formula, symmetry, case, theory, remark, surface energy σ [J m⁻²]
chalcopyrite AgInSe2, "I-42d, #122", (211)-oriented surface, r²SCAN+rVV10, -, 0.56
tetragonal MgPt5P, "P4/mmm, #123", (112)-oriented surface, r2SCAN, -, 1.62
monoclinic Cd2Ge2SbAs3, "C2, #5", (11-1)-oriented surface, r²SCAN+rVV10, -, 0.65
monoclinic Ca2PdSi, "P21/m, #11", (10-1)-oriented surface, r2SCAN, -, 0.58
monoclinic ordered Sn0.5Ge0.5O2, "P21/c, #14", (10-1)-oriented surface, r2SCAN, -, 1.25
triclinic ZnTaO3, "P-1, #2", (121)-oriented surface, r2SCAN, -, 0.39
hexagonal Y3GeN2, "P63/mmc, #194", (10-10)-oriented surface, r2SCAN, -, 1.13
orthorhombic YRhO3, "Pnma, #62", (210)-oriented surface, r2SCAN, -, 2.03
tetragonal MnFeCo2, "P4/mmm, #123", (310)-oriented surface, r2SCAN, -, 2.72
hexagonal ZrCo3B2, "P6/mmm, #191", (10-10)-oriented surface, r2SCAN, -, 2.57
cubic Nb4Zn2C, "Fd-3m, #227", (311)-oriented surface, r2SCAN, -, 2.37
hexagonal ZrNiIr, "P63/mmc, #194", "(10-12)-oriented surface, non-spin-polarized", r2SCAN, -, 2.29
orthorhombic Pd3Cu13, "Amm2, #38", (111)-oriented surface, r2SCAN, -, 1.53
orthorhombic ZrTaOs, "Imma, #74", (100)-oriented surface, r2SCAN, -, 2.75
triclinic Pd4Cu5Si, "P-1, #2", (201)-oriented surface, r2SCAN, -, 1.50
orthorhombic Rh16W7O44(ClO4), "Fmmm, #69", (010)-oriented surface, r2SCAN, -, 1.01
tetragonal Ti3Si, "P42/n, #86", (120)-oriented surface, r2SCAN, -, 2.04
hexagonal Zr5GaSn3, "P63/mcm, #193", (0001)-oriented surface, PBEsol, -, 1.82
thiospinel CuRh2S4, -, (111)-oriented surface, r2SCAN, -, 0.97
rhombohedral LiBiS2, "R-3m, #166", (10-14)-oriented surface, r2SCAN, -, 0.27
hexagonal SrYIn, "P63/mmc, #194", (10-12)-oriented surface, r2SCAN, -, 0.63
trigonal Hf2NbMn8Al, "P3m1, #156", (10-12)-oriented surface, r2SCAN, -, 2.24
trigonal Li2BaMg(PO4)2, "P-3, #147", (0001)-oriented surface, r2SCAN, may be polar, 2.27
orthorhombic GeSi2Se6, "Ibam, #72", (010)-oriented surface, r²SCAN+rVV10, -, 0.14
tetragonal La4Sb3O4, "I4/mmm, #139", (103)-oriented surface, r²SCAN+rVV10, -, 0.67
Zr2Al, I4/mcm, (001) surface, r2SCAN, -, 1.88
Cu5FeO8, F-43m, (310) surface, r²SCAN+U+rVV10, may be polar, 1.31
hexagonal Ba3MgTa2O9, "P63/mmc, #194", (10-12)-oriented surface, r2SCAN, -, 1.05
trigonal Hf3IrCu2, "P-3m1, #164", (10-12)-oriented surface, r2SCAN, -, 1.86
La4Nd4O7S4, Cm, (201) surface, r2SCAN, -, 0.66
Zr5Pb3, P63/mcm, (10-10) surface, r²SCAN+rVV10, -, 1.59
orthorhombic Hf2Rh5Ga, "Pbam, #55", (010)-oriented surface, r2SCAN, -, 2.38